Calculated properties

With r2SCAN+rVV10, we obtain for PbYInCl6 (lead yttrium indium chloride) (P-31c, no. 163) a quadrupole coupling size (In) of 18.7 MHz, a highest NQR line (In) of 3.11 MHz, a field gradient Vzz (Cl) of -4.97 ×10²¹ V/m², a field gradient's asymmetry (Cl) of 0.27, a quadrupole coupling size (Cl) of 9.81 MHz and a highest NQR line (Cl) of 4.96 MHz. With r2SCAN, we obtain for NbON (P2_1/m, no. 11) a quadrupole coupling size (O) of 1.12 MHz, a highest NQR line (O) of 0.332 MHz, a field gradient Vzz (N) of -1.37 ×10²¹ V/m², a field gradient's asymmetry (N) of 0.13, a quadrupole coupling size (N) of 0.679 MHz and a highest NQR line (N) of 0.531 MHz. With r2SCAN, we obtain for NdPd2Ge (neodymium palladium germanide) (Pnma, no. 62) a quadrupole coupling size (Ge) of 24.0 MHz and a highest NQR line (Ge) of 3.70 MHz. Calculations on Na2CuNiF6 (sodium copper nickel fluoride) (P2_1/c, no. 14) with r2SCAN+U yield a quadrupole coupling size (Cu) of 139 MHz, a highest NQR line (Cu) of 70.0 MHz, a field gradient Vzz (Ni) of -4.04 ×10²¹ V/m², a field gradient's asymmetry (Ni) of 0.12, a quadrupole coupling size (Ni) of 15.8 MHz and a highest NQR line (Ni) of 7.94 MHz. With r2SCAN, we obtain for MoPd intermetallic (Pmma, no. 51) a quadrupole coupling size (Pd) of 17.2 MHz and a highest NQR line (Pd) of 5.13 MHz. With r2SCAN+rVV10, we obtain for Al(OH)2I·2H2O (C2/c, no. 15) a quadrupole coupling size (I) of 89.2 MHz and a highest NQR line (I) of 25.0 MHz. Calculations on Ba2Zn4AlGe3 (barium zinc aluminum germanide) (P-4m2, no. 115) with r2SCAN yield a quadrupole coupling size (Al) of 12.8 MHz and a highest NQR line (Al) of 3.83 MHz. With r2SCAN, we obtain for Ba2ZnB2S6 (C2/m, no. 12) a quadrupole coupling size (Zn) of 32.8 MHz, a highest NQR line (Zn) of 9.81 MHz, a field gradient Vzz (B) of 2.49 ×10²¹ V/m², a field gradient's asymmetry (B) of 0.14, a quadrupole coupling size (B) of 2.44 MHz and a highest NQR line (B) of 1.22 MHz. Calculations on La2ZnRhO6 (lanthanum zinc rhodium oxide) (R-3, no. 148) with r2SCAN yield a quadrupole coupling size (O) of 5.61 MHz and a highest NQR line (O) of 1.67 MHz. Calculations on CaGeO3 perovskite (Pnma, no. 62) with r2SCAN yield a quadrupole coupling size (Ge) of 1.74 MHz and a highest NQR line (Ge) of 0.283 MHz. Calculations on BiAlS2 (bismuth aluminum sulfide) (P3m1, no. 156) with r2SCAN+rVV10 yield a quadrupole coupling size (Al) of 0.825 MHz and a highest NQR line (Al) of 0.248 MHz. Calculations on LiGaAs2O7 (C2, no. 5) with r2SCAN yield a quadrupole coupling size (Ga) of 6.59 MHz, a highest NQR line (Ga) of 3.31 MHz, a field gradient Vzz (As) of 11.8 ×10²¹ V/m², a field gradient's asymmetry (As) of 0.18, a quadrupole coupling size (As) of 89.1 MHz and a highest NQR line (As) of 44.8 MHz. With r2SCAN+U, we obtain for MgVP2O7 (P-1, no. 2) a quadrupole coupling size (V) of 3.70 MHz and a highest NQR line (V) of 0.787 MHz. With r2SCAN, we obtain for Hf6CuAl2 (P-62m) a quadrupole coupling size (Al) of 11.5 MHz and a highest NQR line (Al) of 3.46 MHz. With r2SCAN, we obtain for SrCaZn2 (R3m) a quadrupole coupling size (Ca) of 0.892 MHz and a highest NQR line (Ca) of 0.191 MHz. Calculations on CoAsO4 (Imma) with r2SCAN+U yield a quadrupole coupling size (As) of 80.5 MHz and a highest NQR line (As) of 41.6 MHz. With r2SCAN, we obtain for Zr4InSi (zirconium indium silicide) (P4/mcc, no. 124) a quadrupole coupling size (In) of 152 MHz, a highest NQR line (In) of 25.3 MHz, a field gradient Vzz (Si) of 5.07 ×10²¹ V/m² and a field gradient's asymmetry (Si) of 0.00. Calculations on In2Cr2F7 (indium chromium fluoride) (Cmmm, no. 65) with r2SCAN+U yield a quadrupole coupling size (Cr) of 36.3 MHz and a highest NQR line (Cr) of 18.9 MHz. With r2SCAN, we obtain for YAcO2S (P4mm, no. 99) a quadrupole coupling size (O) of 0.468 MHz, a highest NQR line (O) of 0.140 MHz, a field gradient Vzz (S) of -0.116 ×10²¹ V/m², a field gradient's asymmetry (S) of 0.00, a quadrupole coupling size (S) of 0.195 MHz and a highest NQR line (S) of 0.098 MHz. With r2SCAN, we obtain for K3Zn2Cl2F5 (I4/mmm, no. 139) a quadrupole coupling size (Cl) of 17.3 MHz and a highest NQR line (Cl) of 8.66 MHz. With r2SCAN, we obtain for Zr2N (zirconium nitride) (R-3m, no. 166) a quadrupole coupling size (N) of 0.112 MHz and a highest NQR line (N) of 0.084 MHz. With r2SCAN, we obtain for La6ZnIn intermetallic (I4/mmm, no. 139) a quadrupole coupling size (In) of 56.7 MHz and a highest NQR line (In) of 9.44 MHz. Calculations on CaAuAs (calcium gold arsenide) (P6_3/mmc, no. 194) with r2SCAN yield a quadrupole coupling size (As) of 117 MHz and a highest NQR line (As) of 58.3 MHz. Calculations on Pd2MnSi (palladium manganese silicide) (Cmcm, no. 63) with r2SCAN yield a quadrupole coupling size (Mn) of 19.9 MHz, a highest NQR line (Mn) of 5.93 MHz, a field gradient Vzz (Si) of -2.59 ×10²¹ V/m² and a field gradient's asymmetry (Si) of 0.57. With r2SCAN, we obtain for NaAl(SeO4)2 (C2/m, no. 12) a quadrupole coupling size (Al) of 3.33 MHz, a highest NQR line (Al) of 0.949 MHz, a field gradient Vzz (Se) of -6.72 ×10²¹ V/m² and a field gradient's asymmetry (Se) of 0.37. Calculations on Na3BaSr2BiAs2 (Amm2, no. 38) with r2SCAN+rVV10 yield a quadrupole coupling size (Sr) of 44.0 MHz, a highest NQR line (Sr) of 7.33 MHz, a field gradient Vzz (Bi) of -23.1 ×10²¹ V/m², a field gradient's asymmetry (Bi) of 0.27, a quadrupole coupling size (Bi) of 235 MHz and a highest NQR line (Bi) of 39.0 MHz. Calculations on La6BiO12 (lanthanum bismuth oxide) (R-3, no. 148) with r2SCAN yield a quadrupole coupling size (Bi) of 169 MHz and a highest NQR line (Bi) of 28.2 MHz. With r2SCAN, we obtain for BaPdPtGa2 intermetallic (I-4m2, no. 119) a quadrupole coupling size (Pd) of 83.3 MHz, a highest NQR line (Pd) of 25.0 MHz, a field gradient Vzz (Ga) of -3.66 ×10²¹ V/m², a field gradient's asymmetry (Ga) of 0.63, a quadrupole coupling size (Ga) of 15.2 MHz and a highest NQR line (Ga) of 8.07 MHz. With r2SCAN, we obtain for LiSr3AuO6 (lithium strontium gold oxide) (R-3c, no. 167) a quadrupole coupling size (Sr) of 34.6 MHz, a highest NQR line (Sr) of 5.57 MHz, a field gradient Vzz (O) of 15.8 ×10²¹ V/m², a field gradient's asymmetry (O) of 0.06, a quadrupole coupling size (O) of 9.75 MHz and a highest NQR line (O) of 2.92 MHz. Calculations on Cs2Rb3InCl6 (cesium rubidium indium chloride) (C2/m, no. 12) with r2SCAN+rVV10 yield a quadrupole coupling size (In) of 14.1 MHz and a highest NQR line (In) of 2.24 MHz. With r2SCAN, we obtain for Sc3Zr3RuTe2 (P-62m) a quadrupole coupling size (Zr) of 24.7 MHz, a highest NQR line (Zr) of 7.22 MHz, a field gradient Vzz (Ru) of 17.2 ×10²¹ V/m², a field gradient's asymmetry (Ru) of 0.00, a quadrupole coupling size (Ru) of 191 MHz and a highest NQR line (Ru) of 57.4 MHz. Calculations on BiCuRuO5 (bismuth copper ruthenium oxide) (C2/c, no. 15) with r2SCAN+U yield a quadrupole coupling size (Cu) of 29.7 MHz, a highest NQR line (Cu) of 15.6 MHz, a field gradient Vzz (Ru) of 5.83 ×10²¹ V/m², a field gradient's asymmetry (Ru) of 0.32, a quadrupole coupling size (Ru) of 64.9 MHz and a highest NQR line (Ru) of 19.1 MHz.